Calculated properties

Q: What does PBEsol give for a 2D slab of Ge2SSe (biaxial strain ε∥ = +1.5%)?
A: The lowest optical-branch frequency at the BZ center (negative for an imaginary mode) is 74.35 1/cm.

Q: What does PET-OMAD-S (machine-learned potential) give for LiInB2C2 (Imm2)?
A: The lowest optical-branch frequency at the BZ center (negative for an imaginary mode) is -44.70 1/cm.

Task: estimate the PET-OMat-S (machine-learned potential) result for TiBiSc2O6 (R3).
Answer: lowest optical-branch frequency at the BZ center (negative for an imaginary mode) 80.34 1/cm

Task: estimate the optB88-vdW result for 2H-WSe2 (P63/mmc) (+1% biaxial strain in the (0001) plane).
Answer: lowest optical-branch frequency at the BZ center (negative for an imaginary mode) 23.91 1/cm

Q: What does LDA give for Sn2Ge2SSe3 (Pm)?
A: The lowest optical-branch frequency at the BZ center (negative for an imaginary mode) is 36.93 1/cm.

Q: What does SevenNet-0 (machine-learned potential) give for TaNb2P3 (P-3m1)?
A: The lowest optical-branch frequency at the BZ center (negative for an imaginary mode) is 47.35 1/cm.

Task: estimate the CHGNet 0.3.0 (machine-learned potential) result for AgSbHf2O6 (R3).
Answer: lowest optical-branch frequency at the BZ center (negative for an imaginary mode) 58.51 1/cm

Task: estimate the PBE result for niobium arsenide (I41md) (+1.2% isotropic strain within the (001) plane).
Answer: lowest optical-branch frequency at the BZ center (negative for an imaginary mode) 142.4 1/cm

Task: estimate the MACE-MPA-0 (machine-learned potential) result for Fe3Co6GeSi2 (P-3m1).
Answer: lowest optical-branch frequency at the BZ center (negative for an imaginary mode) 87.38 1/cm

Q: What does PBEsol give for Li2TaSbO6 (R-3)?
A: The lowest optical-branch frequency at the BZ center (negative for an imaginary mode) is -64.60 1/cm.

Q: What does MACE-MPA-0 (machine-learned potential) give for Ag2Sb2S3Te3 (Cm) (remark: doubtful: it relaxed to a cell whose proportions differ from the given one's by over 8%)?
A: The lowest optical-branch frequency at the BZ center (negative for an imaginary mode) is -38.79 1/cm.

Task: estimate the CHGNet 0.3.0 (machine-learned potential) result for BaNi2N2O8 (R-3).
Answer: lowest optical-branch frequency at the BZ center (negative for an imaginary mode) -161.0 1/cm